With DFT-r2SCAN, we obtain for PbBiCuFe2Se6 in Cm a calculated band gap of 0.56 eV.
With DFT-r2SCAN, we obtain for BeB2C2 in Pmc21 a calculated band gap of 0.39 eV.
Calculations on KGaS2 in I-42d with DFT-r2SCAN yield a calculated band gap of 3.17 eV.
With DFT-HSE06, we obtain for AlK₂O₃Rb in C2/m a calculated band gap of 4.49 eV.
With DFT-r2SCAN, we obtain for Cs₂F₇HfRb in P4/mbm a calculated band gap of 5.76 eV.
Calculations on Cl₄Rb₂V in I4/mmm with r2SCAN+rVV10 yield a calculated band gap of 2.14 eV.
Calculations on FrIO4 in I41/a with G0W0 with spin-orbit coupling yield a calculated band gap of 6.10 eV.
With HSEsol, we obtain for NaS₄SiY in Ama2 a calculated band gap of 3.57 eV.
Calculations on HfK₂S₃ in Cmc2₁ with DFT-PBE yield a calculated band gap of 2.09 eV.
Calculations on Se₄SnTl₂Zn in P4₂/mcm with DFT-HSE06 yield a calculated band gap of 0.57 eV.
With HSEsol, we obtain for KMgP in P4/nmm a calculated band gap of 2.53 eV.
Calculations on Tm2O2Se in P-3m1 with DFT-HSE06 (remark: 4f levels left out) yield a calculated band gap of 3.08 eV.
Calculations on α-CsSb with DFT-HSE06 yield a calculated band gap of 1.09 eV. As measured, it has a band gap of 0.8 eV.
With GW (G0W0@r2SCAN), we obtain for BrRe₃Se₄ in P1̄ (start: r²SCAN) a calculated band gap of 1.82 eV.
With r2SCAN+rVV10, we obtain for Ba₅Pb₃ in I4/mcm a calculated band gap of 0.00 eV.
With DFT-HSE06, we obtain for BH₄K in Fm3̄m a calculated band gap of 6.67 eV.
With DFT-HSE06, we obtain for Hg3SnF6 in R-3 a calculated band gap of 2.99 eV.
Calculations on CuMgPdPt in F4̄3m with DFT-r2SCAN yield a calculated band gap of 0.00 eV.
Calculations on LaO₃Sb in P2₁/c with DFT-HSE06 yield a calculated band gap of 2.88 eV.
With DFT-HSE06, we obtain for B₂HgS₄ in P1̄ a calculated band gap of 3.65 eV.
Calculations on IrSiY in Pnma with DFT-PBE yield a calculated band gap of 0.00 eV. In the lab, it shows a band gap of 0 eV (a metal, no gap).
With DD-r2SCANH with spin-orbit coupling, we obtain for ordered Hf₀.₅Ti₀.₅O₂ in P2/c a calculated band gap of 5.39 eV. When Hf0.5Ti0.5O2 (orthorhombic, Pbcn) is measured, the optical gap is 3.42 eV (film, annealed, indirect allowed transition, XPS Hf:Ti 0.38:0.62, optical absorption).
With DFT-r2SCAN, we obtain for BiPtSr in Pnma a calculated band gap of 0.00 eV.
With DD-r2SCANH with spin-orbit coupling, we obtain for wurtzite MgTe in P63mc a calculated band gap of 3.84 eV. Experimentally, it has a band gap of 3.49 eV (β, wurtzite, direct).
With r2SCAN+rVV10, we obtain for AgRhSe₂ in R3m a calculated band gap of 0.47 eV.
With GW (G0W0@HSE06), we obtain for HNSn in P2₁3 (start: HSE06) a calculated band gap of 2.69 eV.
Calculations on BiLi₂Na in Fm3̄m with DFT-HSE06 yield a calculated band gap of 0.85 eV.
With DFT-HSE06, we obtain for CdIn₂PbTe₄ in I222 a calculated band gap of 0.00 eV.
With DFT-HSE06, we obtain for AgCsMnO₃ in P2₁/m a calculated band gap of 3.08 eV.
Calculations on Bi2Sn5I10 in R-3m with DFT-HSE06 yield a calculated band gap of 0.59 eV.
With DFT-HSE06, we obtain for rhombohedral ClOY a calculated band gap of 5.82 eV.
Calculations on GdReO4I2 in I-4m2 with DFT-r2SCAN yield a calculated band gap of 1.85 eV.